{"compound": "tetragonal K2HCl", "space_group": "P4/mmm", "system": "temperature: 600, doping: 21", "method": "scattering in proportion to the density of states in r2SCAN with spin-orbit coupling", "Seebeck coefficient with 10²¹ electrons per cm³ at 600 K, with scattering in proportion to the density of states [μV/K]": -39, "Seebeck coefficient with 10²¹ holes per cm³ at 600 K, with scattering in proportion to the density of states [μV/K]": 240}
{"compound": "rhombohedral CsNbF6 (cesium hexafluoroniobate)", "space_group": "R-3", "system": "temperature: 600, doping: 21", "method": "scattering in proportion to the density of states in r2SCAN with spin-orbit coupling", "Seebeck coefficient with 10²¹ electrons per cm³ at 600 K, with scattering in proportion to the density of states [μV/K]": -249, "Seebeck coefficient with 10²¹ holes per cm³ at 600 K, with scattering in proportion to the density of states [μV/K]": 314}
{"compound": "Ca2AlVO6", "space_group": "P21/c", "system": "temperature: 600, bands: hse06, doping: 21", "method": "Boltzmann transport with scattering in proportion to the density of states (r2SCAN's bands fitted to HSE06's, with spin-orbit coupling)", "Seebeck coefficient with 10²¹ electrons per cm³ at 600 K, with scattering in proportion to the density of states [μV/K]": -146, "Seebeck coefficient with 10²¹ holes per cm³ at 600 K, with scattering in proportion to the density of states [μV/K]": 226}
{"compound": "cubic NbAg3S4", "space_group": "P-43m", "system": "temperature: 600, bands: hse06, doping: 21", "method": "Boltzmann transport with scattering in proportion to the density of states (r2SCAN's bands fitted to HSE06's, with spin-orbit coupling)", "Seebeck coefficient with 10²¹ electrons per cm³ at 600 K, with scattering in proportion to the density of states [μV/K]": -83, "Seebeck coefficient with 10²¹ holes per cm³ at 600 K, with scattering in proportion to the density of states [μV/K]": 88}